Calculated properties

crystal, symmetry, method, remark, purely electronic Pockels coefficient r52 [pm/V], purely electronic Pockels coefficient r41 [pm/V], purely electronic Pockels coefficient r63 [pm/V], purely electronic Pockels coefficient r43 [pm/V], purely electronic Pockels coefficient r22 [pm/V], purely electronic Pockels coefficient r32 [pm/V]
ZnInGaTe2Se2, "P1, triclinic", r2SCAN and r2SCAN+rVV10, signs depend on the cell's orientation, -3.99, -3.88, -4.09, -0.52, -0.40, -0.53